Calculations on WSe2 (0001) (P6_3/mmc) covered by BaZrO3 (100) (Pm-3m) with r2SCAN+rVV10 with HSE06 band edges yield a valence band offset ΔE_v (positive if lower in WSe2) of -1.14 eV and a conduction band offset ΔE_c (positive if lower in WSe2) of 2.12 eV.
Calculations on R-3m KYS2(10-14) on R-3m RbLuS2(10-14) with r2SCAN+rVV10 with HSE06 band edges yield a valence band offset ΔE_v (positive if lower in RbLuS2) of -0.255 eV and a conduction band offset ΔE_c (positive if lower in RbLuS2) of -0.236 eV.
With r2SCAN+rVV10 with HSE06 band edges, we obtain for Fm-3m Li2S(110) on Cc Ga2Se3(010) a valence band offset ΔE_v (positive if lower in Ga2Se3) of -0.960 eV and a conduction band offset ΔE_c (positive if lower in Ga2Se3) of 1.31 eV.
Calculations on Ta3I7 (001) (Cmce) covered by PbTe (100) (Fm-3m) with r2SCAN+rVV10 with HSE06 band edges yield a valence band offset ΔE_v (positive if lower in Ta3I7) of 0.954 eV and a conduction band offset ΔE_c (positive if lower in Ta3I7) of 0.0962 eV.
With r2SCAN+rVV10 with HSE06 band edges, we obtain for BaSiO3 (001) (P2_12_12_1) covered by SnO2 (101) (P4_2/mnm) a valence band offset ΔE_v (positive if lower in BaSiO3) of 0.774 eV and a conduction band offset ΔE_c (positive if lower in BaSiO3) of -2.83 eV.
With r2SCAN+rVV10 with HSE06 band edges, we obtain for WS2 (0001) (P6_3/mmc) covered by Pr2O2S (0001) (P-3m1) (remark: 4f levels left out) a valence band offset ΔE_v (positive if lower in WS2) of -0.150 eV and a conduction band offset ΔE_c (positive if lower in WS2) of 2.22 eV.
Calculations on P-3m1 MgCl2(0001) on R-3c TeO3(0001) with r2SCAN+rVV10 with HSE06 band edges yield a valence band offset ΔE_v (positive if lower in TeO3) of 2.00 eV and a conduction band offset ΔE_c (positive if lower in TeO3) of 5.86 eV.
With r2SCAN+rVV10 with HSE06 band edges, we obtain for SrBi2O4 (100) (C2/m) covered by KBr (100) (Fm-3m) a valence band offset ΔE_v (positive if lower in SrBi2O4) of -1.18 eV and a conduction band offset ΔE_c (positive if lower in SrBi2O4) of 0.802 eV.
With r2SCAN+rVV10 with HSE06 band edges, we obtain for Cs2PtCl6 (110) (Fm-3m) covered by KI (110) (Fm-3m), fit 2 a valence band offset ΔE_v (positive if lower in Cs2PtCl6) of 1.97 eV and a conduction band offset ΔE_c (positive if lower in Cs2PtCl6) of 3.52 eV.
With r2SCAN+rVV10 with HSE06 band edges, we obtain for HoN (100) (Fm-3m) covered by RbBr (100) (Fm-3m), fit 2 (remark: 4f levels left out) a valence band offset ΔE_v (positive if lower in HoN) of -3.31 eV and a conduction band offset ΔE_c (positive if lower in HoN) of 1.22 eV.
Calculations on Na3AgO2 (001) (Ibam) covered by Sr2TiO4 (001) (I4/mmm) with r2SCAN+rVV10 with HSE06 band edges yield a valence band offset ΔE_v (positive if lower in Na3AgO2) of -0.533 eV and a conduction band offset ΔE_c (positive if lower in Na3AgO2) of 0.706 eV.
Calculations on LaBr3 (10-10) (P6_3/m) covered by CaI2 (0001) (P-3m1) with r2SCAN+rVV10 with HSE06 band edges yield a valence band offset ΔE_v (positive if lower in LaBr3) of 0.623 eV and a conduction band offset ΔE_c (positive if lower in LaBr3) of 0.498 eV.
With r2SCAN+rVV10 with HSE06 band edges, we obtain for MoO3 (100) (Pnma) covered by KLaO2 (10-14) (R-3m) a valence band offset ΔE_v (positive if lower in MoO3) of 2.24 eV and a conduction band offset ΔE_c (positive if lower in MoO3) of 4.16 eV.
With r2SCAN+rVV10 with HSE06 band edges, we obtain for GaN (10-10) (P6_3mc) covered by Mg2SiO4 (101) (Pnma) a valence band offset ΔE_v (positive if lower in GaN) of -1.24 eV and a conduction band offset ΔE_c (positive if lower in GaN) of 2.34 eV.
Calculations on CaZrO3 (010) (Pnma) covered by SrZrO3 (010) (Pnma) with r2SCAN+rVV10 with HSE06 band edges yield a valence band offset ΔE_v (positive if lower in CaZrO3) of 0.133 eV and a conduction band offset ΔE_c (positive if lower in CaZrO3) of -0.197 eV.
Calculations on CsO (011) (Immm) covered by CaF2 (110) (Fm-3m) with r2SCAN+rVV10 with HSE06 band edges yield a valence band offset ΔE_v (positive if lower in CsO) of -4.77 eV and a conduction band offset ΔE_c (positive if lower in CsO) of 1.49 eV.
With r2SCAN+rVV10 with HSE06 band edges, we obtain for P42/mnm Bi2MgO6(101) on R-3c Ga2O3(01-12), fit 2 a valence band offset ΔE_v (positive if lower in Ga2O3) of -0.00444 eV and a conduction band offset ΔE_c (positive if lower in Ga2O3) of -3.57 eV.
With r2SCAN+rVV10 with HSE06 band edges, we obtain for HfZrO4 (102) (P2_1) [ferroelectric hafnia (210)] covered by CuGaS2 (101) (I-42d) a valence band offset ΔE_v (positive if lower in HfZrO4) of 3.11 eV and a conduction band offset ΔE_c (positive if lower in HfZrO4) of -0.426 eV.
Calculations on SbI3 (01-12) (R-3) covered by Si2N2O (110) (Cmc2_1) with r2SCAN+rVV10 with HSE06 band edges yield a valence band offset ΔE_v (positive if lower in SbI3) of -0.928 eV and a conduction band offset ΔE_c (positive if lower in SbI3) of 3.53 eV.
Calculations on RbTmO2 (10-11) (R-3m) covered by KTaO3 (110) (Pm-3m) with r2SCAN+rVV10 with HSE06 band edges (remark: 4f levels left out) yield a valence band offset ΔE_v (positive if lower in RbTmO2) of -0.722 eV and a conduction band offset ΔE_c (positive if lower in RbTmO2) of -2.41 eV.
With r2SCAN+rVV10 with HSE06 band edges, we obtain for P63mc GaN(11-20) on R-3 ZnSnF6(01-12) a valence band offset ΔE_v (positive if lower in ZnSnF6) of 2.53 eV and a conduction band offset ΔE_c (positive if lower in ZnSnF6) of -0.594 eV.
Calculations on ZnS (110) (F-43m) covered by BaF2 (111) (Fm-3m) with r2SCAN+rVV10 with HSE06 band edges yield a valence band offset ΔE_v (positive if lower in ZnS) of -3.65 eV and a conduction band offset ΔE_c (positive if lower in ZnS) of 1.78 eV.
Calculations on ZrO2 (100) (Pca2_1) covered by YN (100) (Fm-3m) with r2SCAN+rVV10 with HSE06 band edges yield a valence band offset ΔE_v (positive if lower in ZrO2) of 2.22 eV and a conduction band offset ΔE_c (positive if lower in ZrO2) of -2.22 eV.
With r2SCAN+rVV10 with HSE06 band edges, we obtain for P-3m1 MgI2(0001) on C2/m As2Te3(001) a valence band offset ΔE_v (positive if lower in As2Te3) of -1.93 eV and a conduction band offset ΔE_c (positive if lower in As2Te3) of 1.54 eV.
With r2SCAN+rVV10 with HSE06 band edges, we obtain for P42/nmc ZrO2(101) on Imma Zn2SnO4(101) [spinel (111)], fit 2 a valence band offset ΔE_v (positive if lower in Zn2SnO4) of -0.888 eV and a conduction band offset ΔE_c (positive if lower in Zn2SnO4) of 1.99 eV.
With r2SCAN+rVV10 with HSE06 band edges, we obtain for YOF (0001) (R-3m) covered by CdCl2 (0001) (R-3m), fit 3 a valence band offset ΔE_v (positive if lower in YOF) of -1.18 eV and a conduction band offset ΔE_c (positive if lower in YOF) of -2.98 eV.
With r2SCAN+rVV10 with HSE06 band edges, we obtain for R-3m Sr2NI(10-14) on P63/mmc MoSe2(0001) a valence band offset ΔE_v (positive if lower in MoSe2) of 0.554 eV and a conduction band offset ΔE_c (positive if lower in MoSe2) of 1.95 eV.
Calculations on ZnGa2O4 (110) (Fd-3m) covered by CdS (110) (F-43m) with r2SCAN+rVV10 with HSE06 band edges yield a valence band offset ΔE_v (positive if lower in ZnGa2O4) of 1.36 eV and a conduction band offset ΔE_c (positive if lower in ZnGa2O4) of -0.947 eV.
With r2SCAN+rVV10 with HSE06 band edges, we obtain for CdSe (10-10) (P6_3mc) covered by LaOBr (001) (P4/nmm) a valence band offset ΔE_v (positive if lower in CdSe) of -1.43 eV and a conduction band offset ΔE_c (positive if lower in CdSe) of 2.14 eV.
With r2SCAN+rVV10 with HSE06 band edges, we obtain for BaSiO3 (001) (P2_12_12_1) covered by NaI (100) (Fm-3m) a valence band offset ΔE_v (positive if lower in BaSiO3) of 1.72 eV and a conduction band offset ΔE_c (positive if lower in BaSiO3) of -0.272 eV.
Calculations on KPrS2 (10-14) (R-3m) covered by LiF (100) (Fm-3m) with r2SCAN+rVV10 with HSE06 band edges (remark: 4f levels left out) yield a valence band offset ΔE_v (positive if lower in KPrS2) of -4.53 eV and a conduction band offset ΔE_c (positive if lower in KPrS2) of 4.24 eV.
Calculations on InSe (0001) (P6_3/mmc) covered by BeO (10-10) (P6_3mc) with r2SCAN+rVV10 with HSE06 band edges yield a valence band offset ΔE_v (positive if lower in InSe) of -2.86 eV and a conduction band offset ΔE_c (positive if lower in InSe) of 5.62 eV.